DFT results

cubic FrBaF3 (Pm-3m) was studied in r2SCAN, where its highest Γ-point phonon frequency of the simulation cell equals 423.9 cm^-1.
Within PBEsol, orthorhombic Ti2V2CN (Imm2) is found to have an average DOS within approximately ±0.2 eV of the Fermi level of 0.507 states/eV per atom, a modulus of rigidity (Hill average) of 112.5 GPa, a Young's modulus (Voigt–Reuss–Hill average) of 284.7 GPa, an orientationally averaged unscreened plasma frequency of 3.279 eV, a mean ρ0 × λ over crystal directions of 14.97 10⁻¹⁶ Ω m² and a ν (Hill average) of 0.266.
Within PBEsol, Ba2TlVO6 (I4/m) is found to have an average electron effective mass of 0.34 mₑ.
Ca3Sb2S4Te2 (R-3m) (+0.75% biaxial strain in the (0001) plane) was studied in TPSS, where its calculated lowest direct bandgap equals 1.017 eV.
Within HSE06, tetragonal ScLa2Y (P4/mmm) (remark: without LO-TO splitting) is found to have a highest optical phonon frequency at Γ of 160 cm^-1.
trigonal Hf3S4Te2 (P-3m1) was studied in rVV10 (remark: without LO-TO splitting), where its highest optical phonon frequency at Γ equals 297 cm^-1.
hexagonal BaAuO2 (P6_3/mmc) was studied in MACE-MPA-0 (machine-learned potential), where its lowest optical-branch frequency at the BZ center (negative for an imaginary mode) equals 28.25 cm^-1.
Within PBEsol+D3, monoclinic Ca4O3F2 (C2/m) is found to have an average electron effective mass of 0.80 mₑ.
Within TPSS, tetragonal Cs2GeCl2I2 (I4/mmm) (remark: doubtful: it includes the strain energy of another functional's geometry) is found to have a formation energy per atom of -1.37 eV/atom.
rhombohedral Be3CdS3Se (R3m) was studied in PBEsol, where its cell volume per atom equals 17.1 Å^3/atom.
orthorhombic ordered Ga0.5Al0.5BAs2 (Amm2) was studied in HSE06, where its calculated band gap equals 1.37 eV.
monoclinic K2PtSeS (C2/c) was studied in r2SCAN+SOC, where its calculated band gap equals 1.30 eV.
trigonal BaRhSbO6 (P312) was studied in optPBE-vdW, where its bulk modulus B0 equals 86 GPa.
tetragonal Nb3Zn2 (I4/mmm) was studied in PBEsol, where its lowest optical-branch frequency at the BZ center (negative for an imaginary mode) equals 83.43 cm^-1.
Within PBEsol, monoclinic LuTaS4 (C2/c) (+0.5% uniaxial strain along [001]) is found to have a lowest optical-branch frequency at the BZ center (negative for an imaginary mode) of 69.62 cm^-1.
Within HSE06, tetragonal AlB2N3 (I-4m2) is found to have a calculated lowest direct bandgap of 5.059 eV.
tetragonal Cs2SnCl4I2 (I4/mmm) was studied in SCAN0, where its calculated band gap equals 3.37 eV.
Within HSE06, orthorhombic Nb2VN3 (Amm2) is found to have an average DOS within approximately ±0.2 eV of the Fermi level of 0.062 states/eV per atom.
Within PBEsol, monoclinic Mg4BiPN6 (Cm) is found to have a static relative permittivity of 10.8.
hexagonal HfPt2Ga (P6_3/mmc) was studied in HISS, where its cell volume per atom equals 16.9 Å^3/atom.
orthorhombic TiWPtAl3 (Amm2) was studied in HSE06, where its formation energy per atom equals -0.55 eV/atom.
rhombohedral NbCr2C2 (R-3m) was studied in MACE-MPA-0 (machine-learned potential), where its lowest optical-branch frequency at the BZ center (negative for an imaginary mode) equals 167.0 cm^-1.
Within RPA@r2SCAN, cubic LiRhNiIn (F-43m) is found to have a formation energy per atom of -0.25 eV/atom.
orthorhombic LaNi2BiC (Cmcm) was studied in HSE06, where its cell volume per atom equals 17.9 Å^3/atom.